r2SCAN run on BaMg10Au2 (No. 69) (remark: metallic, and in good metals electrons carry most of the heat) finished: bulk over shear modulus = 2.48, longitudinal sound speed = 3.93 km/s, transverse sound speed = 2.01 km/s, mean sound speed = 2.25 km/s, Debye temperature = 235 K, minimum lattice thermal conductivity = 0.54 W/(m K)
r2SCAN run on Ta4Pd (No. 69) (remark: metallic, and in good metals electrons carry most of the heat) finished: bulk over shear modulus = 3.76, longitudinal sound speed = 4.18 km/s, transverse sound speed = 1.85 km/s, mean sound speed = 2.09 km/s, Debye temperature = 241 K, minimum lattice thermal conductivity = 0.66 W/(m K)
r2SCAN+rVV10 run on ZnSb4(NH3)6S7 (No. 2) finished: bulk over shear modulus = 2.20, longitudinal sound speed = 3.28 km/s, transverse sound speed = 1.75 km/s, mean sound speed = 1.95 km/s, Debye temperature = 242 K, minimum lattice thermal conductivity = 0.66 W/(m K)
r2SCAN run on Hf3Rh2PdGaAl2 (No. 38) (remark: metallic, and in good metals electrons carry most of the heat) finished: bulk over shear modulus = 2.79, longitudinal sound speed = 4.76 km/s, transverse sound speed = 2.34 km/s, mean sound speed = 2.63 km/s, Debye temperature = 306 K, minimum lattice thermal conductivity = 0.80 W/(m K)
r2SCAN run on PrMnSi2 (No. 63) (remark: metallic, and in good metals electrons carry most of the heat) finished: bulk over shear modulus = 1.25, longitudinal sound speed = 5.58 km/s, transverse sound speed = 3.48 km/s, mean sound speed = 3.83 km/s, Debye temperature = 428 K, minimum lattice thermal conductivity = 0.98 W/(m K)
r2SCAN run on V2Co3Al (No. 65) (remark: metallic, and in good metals electrons carry most of the heat) finished: bulk over shear modulus = 1.83, longitudinal sound speed = 7.00 km/s, transverse sound speed = 3.93 km/s, mean sound speed = 4.38 km/s, Debye temperature = 572 K, minimum lattice thermal conductivity = 1.6 W/(m K)
r2SCAN run on PdBiAs2 (No. 12) (remark: metallic, and in good metals electrons carry most of the heat) finished: bulk over shear modulus = 2.17, longitudinal sound speed = 3.79 km/s, transverse sound speed = 2.02 km/s, mean sound speed = 2.26 km/s, Debye temperature = 239 K, minimum lattice thermal conductivity = 0.55 W/(m K)
r2SCAN run on Zr2OS3 (C2/m) finished: bulk over shear modulus = 1.73, longitudinal sound speed = 4.98 km/s, transverse sound speed = 2.85 km/s, mean sound speed = 3.16 km/s, Debye temperature = 353 K, minimum lattice thermal conductivity = 0.84 W/(m K)
r2SCAN run on Ta4Nb3Pd (No. 123) (remark: metallic, and in good metals electrons carry most of the heat) finished: bulk over shear modulus = 3.67, longitudinal sound speed = 4.53 km/s, transverse sound speed = 2.03 km/s, mean sound speed = 2.29 km/s, Debye temperature = 262 K, minimum lattice thermal conductivity = 0.71 W/(m K)
r2SCAN+rVV10 run on C4H6CdN8S2 (No. 14) finished: bulk over shear modulus = 2.02, longitudinal sound speed = 4.07 km/s, transverse sound speed = 2.22 km/s, mean sound speed = 2.48 km/s, Debye temperature = 332 K, minimum lattice thermal conductivity = 0.96 W/(m K)
r2SCAN run on RhPtB (Pmn21) (remark: metallic, and in good metals electrons carry most of the heat) finished: bulk over shear modulus = 3.66, longitudinal sound speed = 5.00 km/s, transverse sound speed = 2.24 km/s, mean sound speed = 2.52 km/s, Debye temperature = 324 K, minimum lattice thermal conductivity = 0.98 W/(m K)
r2SCAN run on NiPt2Si2 (No. 2) (remark: metallic, and in good metals electrons carry most of the heat) finished: bulk over shear modulus = 4.45, longitudinal sound speed = 4.67 km/s, transverse sound speed = 1.94 km/s, mean sound speed = 2.20 km/s, Debye temperature = 270 K, minimum lattice thermal conductivity = 0.81 W/(m K)
r2SCAN+rVV10 run on C16H12N2O8Zn (No. 43) finished: bulk over shear modulus = 3.18, longitudinal sound speed = 4.31 km/s, transverse sound speed = 2.03 km/s, mean sound speed = 2.29 km/s, Debye temperature = 319 K, minimum lattice thermal conductivity = 1.0 W/(m K)
r2SCAN+rVV10 run on C17H20F2N4O3S (No. 1) finished: bulk over shear modulus = 2.06, longitudinal sound speed = 3.94 km/s, transverse sound speed = 2.14 km/s, mean sound speed = 2.38 km/s, Debye temperature = 344 K, minimum lattice thermal conductivity = 1.1 W/(m K)
r2SCAN run on YScAu2Si2 (No. 156) (remark: metallic, and in good metals electrons carry most of the heat) finished: bulk over shear modulus = 1.99, longitudinal sound speed = 4.72 km/s, transverse sound speed = 2.59 km/s, mean sound speed = 2.88 km/s, Debye temperature = 322 K, minimum lattice thermal conductivity = 0.77 W/(m K)
r2SCAN run on PtSi4P4 (No. 1) finished: bulk over shear modulus = 1.58, longitudinal sound speed = 6.67 km/s, transverse sound speed = 3.91 km/s, mean sound speed = 4.33 km/s, Debye temperature = 493 K, minimum lattice thermal conductivity = 1.2 W/(m K)